{"formula": "cubic VTiO3", "sg": "Pm-3m", "case": "at 4 GPa", "xc": "PBE+U", "density of states N(E) averaged over approximately EF ± 0.2 eV [states/eV per atom]": 0.610, "spin polarisation near the Fermi level [%]": 98.52, "max. atomic spin moment ms [μB]": 2.671}
{"formula": "trigonal Sn2PtS5Se", "sg": "P3m1", "xc": "DFT-LDA", "reciprocal of the direction-averaged inverse hole effective mass [m_0]": 1.538}